Computed values

(001)-oriented Zr3CoSi2 surface [Pnma], 10.3-Å-thick slab
functional: HSEsol
work function φ: 4.11 eV

CoCl3 [C2/m]
functional: HISS
calculated band gap: 3.96 eV

(001)-oriented GaAlP2 surface [P2_1/m], 12.9-Å-thick slab
functional: DFT-r2SCAN
EA: 3.80 eV

Mn3Si4 [I4/mmm], (101) surface, 8.5 Å film
functional: DFT-r2SCAN
surface energy per unit area: 1.82 J m⁻²